Calculated properties

According to HSE, Ag2BeGeS4 [I-4] has a calculated band gap of 2.70 eV.